DFT results

compound, space group, theory, optical reflectivity R at 450 nm [%], optical reflectivity R at 550 nm [%], optical reflectivity R at 633 nm [%], optical reflectivity R at 650 nm [%]
Dy5NiPb3, "P63/mcm, no. 193", r²SCAN, 52, 44, 49, 49
Rh3Si4, "Pnma, no. 62", r²SCAN, 46, 45, 47, 47
La2Mg2In3, "Cmcm, no. 63", r²SCAN, 54, 59, 59, 58
Hf4C2SeS, "P-6m2, no. 187", r²SCAN, 38, 47, 55, 56